Simulation summary

| compound | system | method | remark | result |
|---|---|---|---|---|
| substitutional Ti on the Hf site in the TiN(111)/orthorhombic Hf₀.₅Zr₀.₅O₂/TiN(111) stack with 5.6 extra O atoms per nm² | depth 7.7 Å in the orthorhombic Hf₀.₅Zr₀.₅O₂ film, measured from the electrode's outer plane at interface 1, site with 7 O nearest neighbors, 6.3×10¹³ cm⁻² | r2SCAN | one site in one model; a level is partly filled, so the charge isn't a whole one | defect-to-electrode electron transfer (Bader charge analysis) -0.38; QTAIM atomic charge of Ti 2.05 e |
| interstitial O in a TiN(001)/a-ZrO₂/TiN(001) stack | 1.9 Å from the outermost atomic plane of the electrode at interface 1, 8.6×10¹³ cm⁻² | PBEsol | one site in one model; includes another atom's leaving its site | defect-to-electrode electron transfer (Bader charge analysis) -0.12; QTAIM atomic charge of O -1.25 e |
| Cl_O substitution in the Mo(110)/amorphous Al₂O₃/Mo(110) sandwich containing 6.2 extra O per nm² | 1.5 Å from the outermost electrode layer at interface 1, site with 1 Al + 3 Mo nearest neighbours, areal density 8.9×10¹³ cm⁻² | r2SCAN | one site in one model | defect-to-electrode electron transfer (Bader charge analysis) 0.46; minimum bond length at the Cl atom (Cl–Mo bond) 2.38 angstrom; QTAIM atomic charge of Cl -0.72 e |
| oxygen vacancy in TaN(001)/a-HfO₂/TaN(001) stack (+4.8 O/nm²) | within the amorphous HfO₂ layer, d = 5.7 Å from the electrode's outermost plane, interface 1, 3 Hf neighbours, 8.0×10¹³ cm^-2 | LAK | one site in one model; only metastable here; another charge is nearly as low; unstable Bader basins | defect-to-electrode electron transfer (Bader charge analysis) -0.02 |
| La substituting for Hf in a Ti₃AlC(001)/monoclinic HfO₂(001)/Ti₃AlC(001) stack | distance 2.8 Å to the electrode's outermost atomic plane, interface 1, bonds to 6 O, 7.5×10¹³ cm⁻² | PBEsol | one site in one model | defect-to-electrode electron transfer (Bader charge analysis) -0.05; QTAIM atomic charge of La 1.96 e |
| interstitial hydrogen in an amorphous HfO₂ stack between TiN(001) electrodes, enriched by 5.2 O per nm² | 2.4 Å from the outermost atomic plane of the electrode at interface 1, 8.6×10¹³ cm⁻² | PBEsol | one site in one model | defect-to-electrode electron transfer (Bader charge analysis) 0.28; QTAIM atomic charge of H 0.59 e |
| Al replacing Si in the TaN(001) / a-SiO₂ / TaN(001) stack with 4.0 O atoms per nm² in excess | distance 2.4 Å to the electrode's outermost atomic plane, interface 1, bonds to 4 O, 8.0×10¹³ cm⁻² | HSE06 | one site in one model; the defect moves or rebonds away from this site; includes another atom's leaving its site | defect-to-electrode electron transfer (Bader charge analysis) -0.26; QTAIM atomic charge of Al 2.60 e |
| Al site occupied by Si in a stack of amorphous Al₂O₃ between two TiN(001) contacts | distance 3.0 Å to the electrode's outermost atomic plane, interface 1, bonds to 4 O, 8.6×10¹³ cm⁻² | r2SCAN | one site in one model | defect-to-electrode electron transfer (Bader charge analysis) -0.69; minimum bond length at the Si atom (Si–O bond) 1.7 angstrom; QTAIM atomic charge of Si 1.82 e |
| O vacancy in a stack of orthorhombic Hf0.5Zr0.5O2 between W(001) electrodes with 6.0 more O per nm² | in o-Hf₀.₅Zr₀.₅O₂, 3.9 Å from the electrode surface plane at interface 2, 2 Hf + 1 Zr site coordination, areal density 7.5×10¹³ cm⁻² | LAK | one site in one model | defect-to-electrode electron transfer (Bader charge analysis) 0.88 |
| interstitial O in a stack of amorphous Al2O3 between W(110) electrodes with 6.2 more O per nm² | 1.3 Å from the electrode's outer plane at interface 2, 8.8×10¹³ per cm² | HSE06 | one site in one model; unstable Bader basins | defect-to-electrode electron transfer (Bader charge analysis) -1.13; QTAIM atomic charge of O -1.37 e |
| Cl replacing O in amorphous HfO₂ between platinum (111) electrodes | 2.1 Å from the outermost electrode layer at interface 1, site with 2 Hf + 1 Pt nearest neighbours, areal density 9.9×10¹³ cm⁻² | HSE06 | one site in one model; includes another atom's leaving its site; run without spin | defect-to-electrode electron transfer (Bader charge analysis) 0.41; QTAIM atomic charge of Cl -0.56 e |
| O vacancy in an W(110)–a-HfO₂–W(110) sandwich containing 6.2 surplus O atoms per nm² | 1.4 Å from the outermost electrode layer at interface 2, site with 1 Hf + 3 W nearest neighbours, areal density 8.8×10¹³ cm⁻² | LAK | one site in one model | defect-to-electrode electron transfer (Bader charge analysis) 1.15 |
| interstitial hydrogen in an amorphous Ta₂O₅ stack between TiN(001) electrodes, enriched by 5.2 O per nm² | 2.4 Å from the outermost atomic plane of the electrode at interface 1, 8.6×10¹³ cm⁻² | LAK | one site in one model | defect-to-electrode electron transfer (Bader charge analysis) 0.32; QTAIM atomic charge of H 0.60 e |
| interstitial nitrogen in a stack of amorphous HfO₂ sandwiched between Ru(0001) electrodes | 1.0 Å from the outermost atomic plane of the electrode at interface 1, 10.5×10¹³ cm⁻² | PBEsol | one site in one model | defect-to-electrode electron transfer (Bader charge analysis) -1.01; QTAIM atomic charge of N -1.12 e |
| H interstitial in a TaC(001)/monoclinic HfO₂(001)/TaC(001) stack | 1.9 Å from the outermost atomic plane of the electrode at interface 1, 7.5×10¹³ cm⁻² | PBEsol | one site in one model | defect-to-electrode electron transfer (Bader charge analysis) -0.40; QTAIM atomic charge of H -0.52 e |
| Al on Hf's site in a stack of amorphous HfO2 and amorphous SiO2 between TiN(001) electrodes with 1.7 more O per nm² | interface 1 (electrode/a-HfO₂), 2.4 Å from the electrode's outer plane, site bound to 1 N + 6 O, 8.6×10¹³ /cm² | LAK | one site in one model | defect-to-electrode electron transfer (Bader charge analysis) -0.39; QTAIM atomic charge of Al 2.59 e |
| O vacancy in an Ru(0001)–a-SiO₂–Ru(0001) sandwich containing 1.1 surplus O atoms per nm² | within the amorphous SiO₂ layer, d = 6.0 Å from the electrode's outermost plane, interface 1, 2 Si neighbours, 10.5×10¹³ cm^-2 | LAK | one site in one model; unstable Bader basins | defect-to-electrode electron transfer (Bader charge analysis) 0.00 |
| interstitial N in a stack of amorphous Al2O3 between Ru(0001) electrodes | 1.1 Å from the electrode's outer plane at interface 1, 10.5×10¹³ per cm² | LAK | one site in one model | defect-to-electrode electron transfer (Bader charge analysis) -0.88; QTAIM atomic charge of N -0.98 e |
| Al replacing Si in the TiN(001) / a-SiO₂ / TiN(001) stack with 1.7 O atoms per nm² in excess | 2.1 Å from the outermost electrode layer at interface 1, site with 1 N + 3 O nearest neighbours, areal density 8.6×10¹³ cm⁻² | PBEsol | one site in one model | defect-to-electrode electron transfer (Bader charge analysis) -0.52; QTAIM atomic charge of Al 2.50 e |
| interstitial oxygen in a stack of amorphous ZrO₂ sandwiched between Pt(111) electrodes | 0.9 Å from the outermost atomic plane of the electrode at interface 2, 9.9×10¹³ cm⁻² | PBEsol | one site in one model | defect-to-electrode electron transfer (Bader charge analysis) -0.83; QTAIM atomic charge of O -0.90 e |